orthorhombic CN<sub>4</sub>Sn<sub>2</sub> [Aea2, no. 41], +2.4% uniaxial strain parallel to [001] | PBEsol | lowest optical phonon at the zone centre (negative if imaginary): 33.67 cm⁻¹ | mean electronic relative permittivity: 4.500 | long-wavelength refractive index (mean over directions): 2.121
GeSi7 [Cmm2], on the lattice of SnSi7 | HSE06 | calculated band gap: 0.58 eV
cubic Cl<sub>6</sub>STl<sub>2</sub> [Fm-3m, no. 225] | HSE06 | volume: 27.5 Å³/atom
orthorhombic Co<sub>6</sub>Sn<sub>3</sub>TiZr<sub>2</sub> [Immm, no. 71] | rVV10 | net magnetic moment: 0.51 μB/atom
Lu2BiTe [C2/m] | HSE06 | volume: 28.7 Å³/atom
tetragonal I<sub>4</sub>InK<sub>3</sub> [I4/mmm, no. 139], +3% uniaxial strain parallel to [100] | mBJ | calculated band gap: 2.83 eV
Mg5S4Se [R3m] | PBEsol | lowest optical phonon at the zone centre (negative if imaginary): 40.79 cm⁻¹ | mean electronic relative permittivity: 4.279 | long-wavelength refractive index (mean over directions): 2.068 | birefringence (extraordinary less ordinary index): -0.004
trigonal GaNPSb [P3m1, no. 156], lattice fixed to that of GaAlNP | r2SCAN | mean distance to the nearest neighbour: 2.123 Å | mean distance from the Sb site to its first shell of neighbours: 2.148 Å
trigonal F<sub>6</sub>MgZn<sub>2</sub> [P-31m, no. 162] | PBEsol | bulk modulus: 99 GPa
orthorhombic Al<sub>3</sub>As<sub>3</sub>InP [Pmm2, no. 25], -1% uniaxial strain parallel to [010] | r2SCAN | lattice constant a: 4.051 Å | lattice constant b: 4.010 Å | lattice constant c: 11.53 Å | density: 4.004 g/cm³ | mean distance to the nearest neighbour: 2.452 Å | shortest distance from As to its first shell of neighbours: 2.445 Å
cubic BiRb<sub>3</sub>Se<sub>4</sub> [I-43m, no. 217] | PET-OMAD-S (machine-learned potential) | lowest optical phonon at the zone centre (negative if imaginary): 42.08 cm⁻¹
monoclinic AlIn<sub>2</sub>N<sub>6</sub>Sc<sub>3</sub> [P2/m, no. 10] | PBEsol | bulk modulus: 203 GPa
GaB [R3m] | r2SCAN | resistivity times mean free path, ρλ (in the basal plane): 9.699 10⁻¹⁶ Ω m² | resistivity times mean free path, ρλ (along c): 6.900 10⁻¹⁶ Ω m²
tetragonal AsCaNZn [P4/nmm, no. 129], lattice fixed to that of CaNiAsN | HSE06 | density of states within about 0.2 eV of the Fermi level: 0.123 states/eV per atom
monoclinic Cu<sub>4</sub>PbSe<sub>6</sub>Sn [Cm, no. 8] | r2SCAN | mean distance from the Se site to its first shell of neighbours: 2.483 Å
trigonal H<sub>6</sub>Mg<sub>2</sub>Sr [P-31m, no. 162] | optPBE-vdW | mean electron effective mass: 0.53 m_e